| Crystal | Symmetry | Method | Result |
|---|---|---|---|
| Ge1 Mn1 Ni1 | P-62m | DFT-r2SCAN | interband ε2 (3 eV) 13; interband ε2 (5 eV) 8.0 |
| AgAu3InGa | P21/m | DFT-r2SCAN | interband ε2 (3 eV) 8.5; interband ε2 (5 eV) 4.0 |
| TlSe-type InGaSe2 | I4/mcm | r2SCAN+rVV10 | interband ε2 (3 eV) 9.1; interband ε2 (5 eV) 13 |
| Al3 Pt2 Sr1 | C2/m | DFT-r2SCAN | interband ε2 (0.5 eV) 115; interband ε2 (0.75 eV) 69; interband ε2 (1 eV) 46; interband ε2 (1.25 eV) 32; interband ε2 (1.5 eV) 20; interband ε2 (2 eV) 11 |
| Ge4 Pd3 Sn1 Sr2 | P-4m2 | DFT-r2SCAN | interband ε2 (0.5 eV) 85; interband ε2 (0.75 eV) 44; interband ε2 (1 eV) 25; interband ε2 (1.25 eV) 20; interband ε2 (1.5 eV) 18; interband ε2 (2 eV) 15 |
| Ga2 La1 Mg3 | C2/m | DFT-r2SCAN | interband ε2 (3 eV) 14; interband ε2 (5 eV) 4.6 |
| Au2 Sb1 Te1 | R-3m | DFT-r2SCAN | interband ε2 (0.5 eV) 91; interband ε2 (0.75 eV) 47; interband ε2 (1 eV) 38; interband ε2 (1.25 eV) 22; interband ε2 (1.5 eV) 19; interband ε2 (2 eV) 15 |
| Ni1 Rh1 Y2 | P4/mmm | DFT-r2SCAN | interband ε2 (0.5 eV) 41; interband ε2 (0.75 eV) 34; interband ε2 (1 eV) 25; interband ε2 (1.25 eV) 20; interband ε2 (1.5 eV) 15; interband ε2 (2 eV) 8.8 |
| Ir1 Ni2 Sr2 | C2/c | DFT-r2SCAN | interband ε2 (0.5 eV) 38; interband ε2 (0.75 eV) 30; interband ε2 (1 eV) 29; interband ε2 (1.25 eV) 21; interband ε2 (1.5 eV) 20; interband ε2 (2 eV) 14 |
| CaPd3Ge | P4mm | DFT-r2SCAN | interband ε2 (3 eV) 10; interband ε2 (5 eV) 4.3 |
| Au1 Ge1 Pd6 Sr2 | C2/m | DFT-r2SCAN | interband ε2 (3 eV) 10; interband ε2 (5 eV) 4.1 |
| Ta2Ru5As | Pbam | DFT-r2SCAN | interband ε2 (3 eV) 37; interband ε2 (5 eV) 17 |
| Cu1 La2 P4 Pt3 | P-4m2 | DFT-r2SCAN | interband ε2 (3 eV) 14; interband ε2 (5 eV) 8.6 |
| La1 Ni2 Sb2 Sr1 | P-3m1 | DFT-r2SCAN | interband ε2 (0.5 eV) 39; interband ε2 (0.75 eV) 24; interband ε2 (1 eV) 17; interband ε2 (1.25 eV) 10; interband ε2 (1.5 eV) 12; interband ε2 (2 eV) 10 |
| Y2Zr | I4/mmm | DFT-r2SCAN | interband ε2 (0.5 eV) 76; interband ε2 (0.75 eV) 66; interband ε2 (1 eV) 39; interband ε2 (1.25 eV) 29; interband ε2 (1.5 eV) 23; interband ε2 (2 eV) 17 |
| Al1 Mg2 Rh2 | P4/mbm | DFT-r2SCAN | interband ε2 (3 eV) 15; interband ε2 (5 eV) 7.7 |
| Al1 Pd5 Sc6 | Cmmm | DFT-r2SCAN | interband ε2 (0.5 eV) 62; interband ε2 (0.75 eV) 41; interband ε2 (1 eV) 22; interband ε2 (1.25 eV) 13; interband ε2 (1.5 eV) 9.5; interband ε2 (2 eV) 7.7 |
| Co1 Pd4 Pt5 | P4/mmm | DFT-r2SCAN | interband ε2 (0.5 eV) 129; interband ε2 (0.75 eV) 74; interband ε2 (1 eV) 51; interband ε2 (1.25 eV) 38; interband ε2 (1.5 eV) 31; interband ε2 (2 eV) 20 |
| La2 Pd2 Y1 | P4/mbm | DFT-r2SCAN | interband ε2 (0.5 eV) 72; interband ε2 (0.75 eV) 52; interband ε2 (1 eV) 38; interband ε2 (1.25 eV) 36; interband ε2 (1.5 eV) 23; interband ε2 (2 eV) 16 |
| Ag1 Ba2 Cu1 | Pmc21 | DFT-r2SCAN | interband ε2 (3 eV) 6.4; interband ε2 (5 eV) 2.4 |
| Ag1 Au1 Ga1 Mg2 | P21/m | DFT-r2SCAN | interband ε2 (3 eV) 12; interband ε2 (5 eV) 3.0 |
| Sr4Cu3In | Pmm2 | DFT-r2SCAN | interband ε2 (0.5 eV) 69; interband ε2 (0.75 eV) 45; interband ε2 (1 eV) 26; interband ε2 (1.25 eV) 19; interband ε2 (1.5 eV) 16; interband ε2 (2 eV) 8.4 |
| Au2 Ga2 Gd1 Zr1 | P-6m2 | DFT-r2SCAN | interband ε2 (3 eV) 15; interband ε2 (5 eV) 9.2 |
| Fe1 Ir1 Ta1 Ti1 | F-43m | DFT-r2SCAN | interband ε2 (0.5 eV) 61; interband ε2 (0.75 eV) 30; interband ε2 (1 eV) 42; interband ε2 (1.25 eV) 39; interband ε2 (1.5 eV) 32; interband ε2 (2 eV) 23 |
| Sc3Rh5 | Cmmm | DFT-r2SCAN | interband ε2 (3 eV) 15; interband ε2 (5 eV) 12 |
| Fe4Zn5 | I4/mmm | DFT-r2SCAN | interband ε2 (0.5 eV) 51; interband ε2 (0.75 eV) 35; interband ε2 (1 eV) 24; interband ε2 (1.25 eV) 19; interband ε2 (1.5 eV) 17; interband ε2 (2 eV) 15 |
| Ag4 Al6 Ba1 | P-6m2 | DFT-r2SCAN | interband ε2 (0.5 eV) 118; interband ε2 (0.75 eV) 65; interband ε2 (1 eV) 53; interband ε2 (1.25 eV) 35; interband ε2 (1.5 eV) 34; interband ε2 (2 eV) 21 |
| Co1 Pu3 | Cmcm | DFT-r2SCAN | interband ε2 (0.5 eV) 87; interband ε2 (0.75 eV) 72; interband ε2 (1 eV) 58; interband ε2 (1.25 eV) 45; interband ε2 (1.5 eV) 38; interband ε2 (2 eV) 27 |
| ZrTi2Fe3 | P4/mmm | DFT-r2SCAN | interband ε2 (0.5 eV) 46; interband ε2 (0.75 eV) 28; interband ε2 (1 eV) 24; interband ε2 (1.25 eV) 22; interband ε2 (1.5 eV) 20; interband ε2 (2 eV) 19 |
| Au2InAl | R-3m | DFT-r2SCAN | interband ε2 (3 eV) 7.3; interband ε2 (5 eV) 4.7 |
| FeCoIr3 | R3m | DFT-r2SCAN | interband ε2 (0.5 eV) 145; interband ε2 (0.75 eV) 95; interband ε2 (1 eV) 73; interband ε2 (1.25 eV) 58; interband ε2 (1.5 eV) 48; interband ε2 (2 eV) 28 |
| Ca1 In2 Sc1 | Fm-3m | DFT-r2SCAN | interband ε2 (3 eV) 14; interband ε2 (5 eV) 7.0 |